{"compound": "Na5ReO6", "space_group": "C2/m", "system": "holes", "method": "HSE06 + spin-orbit coupling", "remark": "The holes are so heavy that they may hop rather than move in bands, which the calculation assumes", "(S²σ/τ)_max at T = 300 K [×10¹⁰ W/(m K² s)]": 12, "(S²σ/τ)_max at T = 600 K [×10¹⁰ W/(m K² s)]": 12, "(S²σ/τ)_max at T = 900 K [×10¹⁰ W/(m K² s)]": 11}
{"compound": "Be2SeS", "space_group": "P-4m2", "system": "electrons", "method": "HSE06 + spin-orbit coupling", "(S²σ/τ)_max at T = 300 K [×10¹⁰ W/(m K² s)]": 3.3, "(S²σ/τ)_max at T = 600 K [×10¹⁰ W/(m K² s)]": 13, "(S²σ/τ)_max at T = 900 K [×10¹⁰ W/(m K² s)]": 28}
{"compound": "ordered Hg0.5Zn0.5Se", "space_group": "I-42d", "system": "negative charge carriers (e⁻)", "method": "HSE06 + spin-orbit coupling", "(S²σ/τ)_max at T = 300 K [×10¹⁰ W/(m K² s)]": 1.1, "(S²σ/τ)_max at T = 600 K [×10¹⁰ W/(m K² s)]": 3.0, "(S²σ/τ)_max at T = 900 K [×10¹⁰ W/(m K² s)]": 5.4}
{"compound": "BaNbVO6", "space_group": "P3", "system": "holes in the valence band", "method": "HSE06 + spin-orbit coupling", "(S²σ/τ)_max at T = 300 K [×10¹⁰ W/(m K² s)]": 16, "(S²σ/τ)_max at T = 600 K [×10¹⁰ W/(m K² s)]": 28, "(S²σ/τ)_max at T = 900 K [×10¹⁰ W/(m K² s)]": 31}
{"compound": "ordered Hg0.25Zn0.75S", "space_group": "Pmn21", "system": "holes in the valence band", "method": "HSE06 + spin-orbit coupling", "(S²σ/τ)_max at T = 300 K [×10¹⁰ W/(m K² s)]": 9.4, "(S²σ/τ)_max at T = 600 K [×10¹⁰ W/(m K² s)]": 30, "(S²σ/τ)_max at T = 900 K [×10¹⁰ W/(m K² s)]": 50}
{"compound": "AgCuIn2S4", "space_group": "I-42m", "system": "holes in the valence band", "method": "r2SCAN + spin-orbit coupling", "remark": "The undoped crystal's own electrons and holes change the coefficient by 10 μV/K or more up to 10¹⁹ per cm³ at 600 K and up to 10²⁰ at 900 K, and the second set's often at heavier doping and lower temperature too. Those values, of which some even have their sign reversed, hang on the gap, and on giving electrons and holes the same relaxation time. r2SCAN usually makes a gap too narrow. HSE06 gives these bands a gap of 1.09 eV", "(S²σ/τ)_max at T = 300 K [×10¹⁰ W/(m K² s)]": 13, "(S²σ/τ)_max at T = 600 K [×10¹⁰ W/(m K² s)]": 37, "(S²σ/τ)_max at T = 900 K [×10¹⁰ W/(m K² s)]": 55}
{"compound": "Cu2MgSiS4", "space_group": "Pmn21", "system": "negative charge carriers (e⁻)", "method": "HSE06 + spin-orbit coupling", "(S²σ/τ)_max at T = 300 K [×10¹⁰ W/(m K² s)]": 12, "(S²σ/τ)_max at T = 600 K [×10¹⁰ W/(m K² s)]": 32, "(S²σ/τ)_max at T = 900 K [×10¹⁰ W/(m K² s)]": 49}
{"compound": "Ba3YB9O18", "space_group": "P63/m", "system": "holes in the valence band", "method": "HSE06 + spin-orbit coupling", "remark": "The holes are so heavy that they may hop rather than move in bands, which the calculation assumes", "(S²σ/τ)_max at T = 300 K [×10¹⁰ W/(m K² s)]": 7.3, "(S²σ/τ)_max at T = 600 K [×10¹⁰ W/(m K² s)]": 8.8, "(S²σ/τ)_max at T = 900 K [×10¹⁰ W/(m K² s)]": 9.3}
{"compound": "SrSF", "space_group": "Cmce", "system": "holes in the valence band", "method": "r2SCAN + spin-orbit coupling", "(S²σ/τ)_max at T = 300 K [×10¹⁰ W/(m K² s)]": 8.8, "(S²σ/τ)_max at T = 600 K [×10¹⁰ W/(m K² s)]": 17, "(S²σ/τ)_max at T = 900 K [×10¹⁰ W/(m K² s)]": 25}
{"compound": "luzonite-type In0.25Ga0.75P", "space_group": "P-43m", "system": "holes in the valence band", "method": "r2SCAN + spin-orbit coupling", "maximum PF/τ at 300 K with a Seebeck coefficient of at least 100 μV/K in magnitude [×10¹⁰ W/(m K² s)]": 15}
{"compound": "LaYO2Se", "space_group": "P21/m", "system": "holes in the valence band", "method": "HSE06 + spin-orbit coupling", "(S²σ/τ)_max at T = 300 K [×10¹⁰ W/(m K² s)]": 8.6, "(S²σ/τ)_max at T = 600 K [×10¹⁰ W/(m K² s)]": 21, "(S²σ/τ)_max at T = 900 K [×10¹⁰ W/(m K² s)]": 31}
{"compound": "Na2S4O6·2H2O", "space_group": "C2", "system": "holes in the valence band", "method": "r2SCAN + spin-orbit coupling", "(S²σ/τ)_max at T = 300 K [×10¹⁰ W/(m K² s)]": 15, "(S²σ/τ)_max at T = 600 K [×10¹⁰ W/(m K² s)]": 19, "(S²σ/τ)_max at T = 900 K [×10¹⁰ W/(m K² s)]": 20}
{"compound": "ZrCoP", "space_group": "Pnma", "system": "negative charge carriers (e⁻)", "method": "HSE06 + spin-orbit coupling", "(S²σ/τ)_max at T = 300 K [×10¹⁰ W/(m K² s)]": 3.4, "(S²σ/τ)_max at T = 600 K [×10¹⁰ W/(m K² s)]": 11, "(S²σ/τ)_max at T = 900 K [×10¹⁰ W/(m K² s)]": 17}
{"compound": "MgBeSn2P4", "space_group": "I-4", "system": "negative charge carriers (e⁻)", "method": "r2SCAN + spin-orbit coupling", "(S²σ/τ)_max at T = 300 K [×10¹⁰ W/(m K² s)]": 15, "(S²σ/τ)_max at T = 600 K [×10¹⁰ W/(m K² s)]": 53, "(S²σ/τ)_max at T = 900 K [×10¹⁰ W/(m K² s)]": 94}
{"compound": "BiInTe2", "space_group": "R3m", "system": "electrons", "method": "r2SCAN + spin-orbit coupling", "remark": "The undoped crystal's own electrons and holes change the coefficient by 10 μV/K or more up to 10²⁰ per cm³ at 300 K, up to 10²⁰ at 600 K and up to 10²⁰ at 900 K, and the second set's often at heavier doping and lower temperature too. Those values, of which some even have their sign reversed, hang on the overlap, and on giving electrons and holes the same relaxation time. r2SCAN can close a real gap. HSE06 gives these bands no gap", "(S²σ/τ)_max at T = 300 K [×10¹⁰ W/(m K² s)]": 17, "(S²σ/τ)_max at T = 600 K [×10¹⁰ W/(m K² s)]": 54, "(S²σ/τ)_max at T = 900 K [×10¹⁰ W/(m K² s)]": 80}
{"compound": "K2AgBi", "space_group": "Cmcm", "system": "negative charge carriers (e⁻)", "method": "HSE06 + spin-orbit coupling", "maximum PF/τ at 300 K with a Seebeck coefficient of at least 100 μV/K in magnitude [×10¹⁰ W/(m K² s)]": 1.7, "maximum PF/τ at 600 K with a Seebeck coefficient of at least 100 μV/K in magnitude [×10¹⁰ W/(m K² s)]": 7.8}